Compound & Space group & Case & Method & Change in total magnetic moment of the cell on adding one N atom [μ_B] \\
\hline
monoclinic gadolinium disilicate & P21/c & N_i & DFT-r2SCAN & 1 \\
triclinic Gd3Y13O24 & P1 & N_i & DFT-r2SCAN & -1 \\